DFT results

AlAuClBr<sub>3</sub> in #1, freestanding sheet, 2-layer slab by HSE06+D3 => cleaving energy 0.15 J/m²
BiInS in #12, freestanding sheet, thickness 1 layer by rVV10 => cleaving energy 0.42 J/m²
TiF in #166, freestanding sheet, 2-layer slab by r2SCAN+D3(BJ) => cleaving energy 0.47 J/m²
NbCoTe2 in P3m1, sheet, 1 layer by rVV10 => cleaving energy 0.50 J/m²